Simulation summary

[DFT (r2SCAN)] Al1 H4 Li1 [No. 14]: average volume per atom = 8.4 Å3/atom
[G0W0 with spin-orbit coupling] Hg3 Se1 Te2 [No. 144]: calculated E_gap = 1.18 eV
[DFT (r2SCAN)] Ca3 Ge2 Mn3 Sn1 [No. 189]: mass per unit volume = 4.58 g cm⁻³, cohesive energy (E_coh) = 3.50 eV/atom, DOS(EF) = 0.064 per eV per atom
[r2SCAN+D4] Au1 Br1 [No. 67]: calculated E_gap = 1.71 eV
[DFT (r2SCAN)] Ga7Te8I5 [Pm]: formation energy from the elements = -0.46 eV/atom
[the RPA on formation and cohesion (on PBEsol's orbitals)] RhAl3 [P63/mmc]: formation energy E_f at the RPA level = -0.65 eV/atom, cohesive energy E_coh from ACFDT-RPA = 4.41 eV/atom
[r2SCAN+D4] Br3 Cl2 Sb1 [No. 194]: formation energy from the elements = -0.60 eV/atom
[r2SCAN+U] F5 H1 Ni3 [No. 31]: calculated Eg (direct) = 3.90 eV
[DFT (r2SCAN)] O5 Sb2 [No. 15]: average volume per atom = 14.4 Å3/atom
[DFT (PBE)] B2 S1 Si5 [No. 121]: magnetization M = 0.00 μB/atom
[a fit to the RPA's screening (on r2SCAN's bands)] Cs2 P2 Si1 [No. 72]: range-separation parameter of the model dielectric function = 1.14 Å⁻¹
[DFT (PBE)] Al1 Ga1 Gd1 [No. 187], compare: mixture: equilibrium volume V0 (GGA-PBE) = 21.23 Å3/atom, GGA-PBE formation energy E_form = -0.570 eV/atom, PBE maximum on-site magnetic moment = 7.04 Bohr magnetons
[DFT (r2SCAN)] F5 Hg1 Rb3 [No. 123]: magnetization M = 0.00 μB/atom
[DFT (r2SCAN)] As1 Ba4 Li1 Se3 [No. 156]: formation energy from the elements = -1.97 eV/atom
[PBEsol, harmonic] Ge2 K3 Rh6 Sb4 [No. 139]: lowest non-acoustic phonon frequency at Γ using the PBEsol functional (negative values denote imaginary modes) = 23 cm-1, ω_max(Γ) (PBEsol, no NAC) = 258 cm-1, lowest phonon frequency at cell-doubling q-points (PBEsol, negative if imaginary) = 13 cm-1, PBEsol minimum phonon frequency ω_min (negative if imaginary, otherwise set to 0) = 0 cm-1, ω_max (PBEsol phonons) = 259 cm-1, centroid of the PBEsol phonon density of states = 150 cm-1
[r2SCAN+rVV10] LiSn3SbTe5 [R3m]: average volume per atom = 30.6 Å3/atom
[r2SCAN+U] O7 P2 V1 [No. 24]: formation energy from the elements = -2.43 eV/atom
[DFT (r2SCAN)] Sb1 V2 [No. 59]: formation energy from the elements = -0.23 eV/atom
[DFT (r2SCAN)] Zr6AgAu [Pm-3]: formation energy from the elements = -0.19 eV/atom
[DFT (r2SCAN)] Cs1 O8 P3 [No. 1]: magnetization M = 0.00 μB/atom
[r2SCAN+rVV10] Be1 Ni1 Si2 V2 [No. 115]: average volume per atom = 11.6 Å3/atom
[r2SCAN+rVV10] NiTa4Te4 [P4/m]: mass per unit volume = 8.25 g cm⁻³, decomposition energy ΔEd (compound minus competing phases) = 18 meV per atom, cohesive energy (E_coh) = 5.73 eV/atom, DOS(EF) = 0.68 per eV per atom
[DFT (r2SCAN)] Li3PtGe [P-6]: mass per unit volume = 6.29 g cm⁻³, cohesive energy (E_coh) = 3.16 eV/atom, DOS(EF) = 0.36 per eV per atom
[DFT (PBE)] Te2 Ti5 Zr1 [No. 115]: average volume per atom = 18.4 Å3/atom